## the gas-phase dissociative electron attachment e⁻ + POCl2 → PCl2 + O⁻
PBE0-D3(BJ)//ωB97X-D3(BJ) results
remark: not checked against measurements
0 K thermochemical threshold energy: 3.40 eV

## the gas-phase dissociative ionization e⁻ + Si(NMe2)3(NEtMe) → Si(NMe2)2(NEtMe)⁺ + NMe2 + 2 e⁻
PBE0-D3(BJ)//ωB97X-D3(BJ) results
remark: not checked against measurements
0 K thermochemical threshold energy: 8.94 eV

## gas-phase ion-pair formation e⁻ + B(OEt)3 → B(OEt)2⁺ + OEt⁻ + e⁻
r2SCAN-D4//ωB97X-D3(BJ) results
remark: not checked against measurements
0 K thermochemical threshold energy: 9.73 eV

## gas-phase dissociative electron attachment e⁻ + WOCl4(NHMe2) → WOCl3(NHMe2) + Cl⁻
ωB97M-V//ωB97X-D3(BJ) results
remark: not checked against measurements
0 K thermochemical threshold energy: -1.40 eV

## the gas-phase dissociative ionization e⁻ + Ir(hfac) → Ir⁺ + hfac + 2 e⁻, hfac: hexafluoroacetylacetonato
r2SCAN-D4//ωB97X-D3(BJ) results
remark: not checked against measurements; includes a large, rough spin-orbit shift; a ground state's spin is unsure
0 K thermochemical threshold energy: 12.59 eV

## the gas-phase dissociative electron attachment e⁻ + TaF2 → TaF + F⁻
ωB97M-V//ωB97X-D3(BJ) results
remark: not checked against measurements; a ground state's spin is unsure
0 K thermochemical threshold energy: 3.04 eV

## the gas-phase dissociative electron attachment e⁻ + ReO(NH2) → Re(NH2) + O⁻
ωB97M-V//ωB97X-D3(BJ) results
remark: not checked against measurements
0 K thermochemical threshold energy: 5.14 eV

## loss of Cl⁻ from GaCl2Br on gas-phase electron attachment to leave neutral GaClBr
B2GP-PLYP-D3(BJ)//ωB97X-D3(BJ) results
remark: not checked against measurements
0 K thermochemical threshold energy: 0.54 eV

## the gas-phase dissociative electron attachment e⁻ + Ga(NCO)3 → Ga(NCO)2 + NCO⁻
PBE0-D3(BJ)//ωB97X-D3(BJ) results
remark: not checked against measurements
0 K thermochemical threshold energy: 0.72 eV

## the gas-phase dissociative ionization e⁻ + SiH3(OAc) → SiH2(OAc)⁺ + H + 2 e⁻
B2GP-PLYP-D3(BJ)//ωB97X-D3(BJ) results
remark: not checked against measurements
0 K thermochemical threshold energy: 9.89 eV

## gas-phase electron-impact dissociative ionization ZrClBr + e⁻ → Br⁺ + ZrCl + 2e⁻
CCSD(T)//ωB97X-D3(BJ) results
remark: not checked against measurements; a ground state's spin is unsure
0 K thermochemical threshold energy: 16.46 eV

## gas-phase dissociative ionization e⁻ + VMe4 → VMe3 + CH3⁺ + 2 e⁻
r2SCAN-D4//ωB97X-D3(BJ) results
remark: not checked against measurements
0 K thermochemical threshold energy: 12.49 eV

## gas-phase dissociative ionization e⁻ + B(tBu)Cl2 → B(tBu)Cl + Cl⁺ + 2 e⁻
PBE0-D3(BJ)//ωB97X-D3(BJ) results
remark: not checked against measurements
0 K thermochemical threshold energy: 18.12 eV

## fragmentation of an isolated Si2H5 molecule into SiH2⁻ and SiH3 upon electron attachment
CCSD(T)//ωB97X-D3(BJ) results
remark: not checked against measurements
0 K thermochemical threshold energy: 1.32 eV

## gas-phase dissociative ionization e⁻ + AlMe(OH2) → Al(OH2) + CH3⁺ + 2 e⁻
B2GP-PLYP-D3(BJ)//ωB97X-D3(BJ) results
remark: not checked against measurements; a structure keeps a stray imaginary mode
0 K thermochemical threshold energy: 12.70 eV

## gas-phase DI channel e⁻ + C3H6 → 2e⁻ + CH3CCH2⁺ + H, parent molecule: propene
B2GP-PLYP-D3(BJ)//ωB97X-D3(BJ) results
remark: this method's mean absolute error is over its lab check's limit
0 K thermochemical threshold energy: 11.96 eV

## dissociative electron attachment to gas-phase TaCl4(OSiH3) yielding TaCl3(OSiH3)⁻ + Cl
ωB97M-V//ωB97X-D3(BJ) results
remark: not checked against measurements; far from the other functionals; spin-contaminated
0 K thermochemical threshold energy: 1.99 eV

## gas-phase dissociative electron attachment e⁻ + WCl5(SMe) → WCl5⁻ + SMe
ωB97M-V//ωB97X-D3(BJ) results
remark: not checked against measurements; far from the other functionals
0 K thermochemical threshold energy: -2.44 eV

## gas-phase dissociative ionization e⁻ + SiF3(dmae) → SiF2(dmae) + F⁺ + 2 e⁻, dmae: 2-dimethylaminoethoxo
PBE0-D3(BJ)//ωB97X-D3(BJ) results
remark: not checked against measurements
0 K thermochemical threshold energy: 23.99 eV

## gas-phase dissociative electron attachment e⁻ + TiCpF → TiF⁻ + Cp
r2SCAN-D4//ωB97X-D3(BJ) results
remark: not checked against measurements
0 K thermochemical threshold energy: 3.56 eV

## the gas-phase dissociative electron attachment e⁻ + BF(NH2)2 → B(NH2)2 + F⁻
PBE0-D3(BJ)//ωB97X-D3(BJ) results
remark: not checked against measurements
0 K thermochemical threshold energy: 3.79 eV

## gas-phase DI process e⁻ + BBr3(CO) → 2e⁻ + BBr3⁺ + CO
PBE0-D3(BJ)//ωB97X-D3(BJ) results
remark: not checked against measurements
0 K thermochemical threshold energy: 10.46 eV

## the gas-phase ion-pair formation e⁻ + ZrCl3(NHtBu) → ZrCl3⁻ + NHtBu⁺ (rearranged) + e⁻
ωB97M-V//ωB97X-D3(BJ) results
remark: not checked against measurements; a ground state's spin is unsure
0 K thermochemical threshold energy: 7.64 eV

## loss of Br⁻ from PH2Br on gas-phase electron attachment to leave neutral PH2
B2GP-PLYP-D3(BJ)//ωB97X-D3(BJ) results
remark: not checked against measurements
0 K thermochemical threshold energy: -0.59 eV